Simulation summary

- La2Rh3Zn in R-3m, neutral Zn antisite on the Rh site (Zn(Rh)), 24-atom supercell: r²SCAN density of states within about 0.4 eV of the Fermi level 0.437 states/eV per atom
- CoGa4Al in I4/mcm: HISS density of states within about 0.4 eV of the Fermi level 0.221 states/eV per atom
- Y3CuAl3Ge2 in P31m: vdW-DF-cx density of states within about 0.4 eV of the Fermi level 0.418 states/eV per atom
- Ti5Nb2C6N in P1, neutral Ti vacancy (V(Ti)) (site 5 of 5), 28-atom supercell: optB86b-vdW density of states within about 0.4 eV of the Fermi level 0.261 states/eV per atom
- YTi2Pd9 in P4/mmm, neutral Ti antisite on the Pd site (Ti(Pd)) (site 2 of 4), 24-atom supercell: HSE06 density of states within about 0.4 eV of the Fermi level 0.372 states/eV per atom
- TiRu4Al3 in I4/mmm, Pt substituting for Ru, 1 in 16: HSE06 density of states within about 0.4 eV of the Fermi level 0.464 states/eV per atom
- CoCuAl2 in Cmme: PBEsol density of states within about 0.4 eV of the Fermi level 0.163 states/eV per atom
- Ti2MnSe3S3 in Cm: r2SCAN+rVV10 density of states within about 0.4 eV of the Fermi level 0.259 states/eV per atom, spin polarisation near the Fermi level 28.87 %, largest spin moment on one atom 3.178 μB, energy of mixing from Ti2MnSe6 and Ti2MnS6 in the C2/m structure -8.961 meV/atom
- NbAu2 in P6/mmm, Ta substituting for Nb, 1 in 9: LDA (VWN) density of states within about 0.4 eV of the Fermi level 0.378 states/eV per atom
- HfPdNiAl in P-6m2, neutral Al-on-Pd antisite, 32-atom cell: v2-sregTM density of states within about 0.4 eV of the Fermi level 0.502 states/eV per atom
- TaMo2 in I4/mmm: optB88-vdW density of states within about 0.4 eV of the Fermi level 0.493 states/eV per atom
- rhombohedral Bi: LDA (remark: doubtful) density of states within about 0.4 eV of the Fermi level 0.197 states/eV per atom